Simulation summary

Q: What does r2SCAN+rVV10 give for the reaction (O)2GaMe* + H2O → (O)2Ga(OH)* + CH4 (co-reactant's ligand exchange; following O-H* + GaMe3 → O-GaMe2* + CH4 and then O-H* + O-GaMe2* → (O)2GaMe* + CH4; the grafted Ga is bonded to two O of the surface) on a-SiO2 at a surface coverage of 4.1 OH/nm² (slab area 1.45 nm² per cell) (remark: this method missed its lab check on barriers; one patch of a glass that a learned potential made)?
A: The E_act (adsorbed reactants → TS) is 1.68 eV, the ΔE‡ relative to separated reactants is 0.59 eV and the reverse activation energy relative to the adsorbed products is 1.38 eV.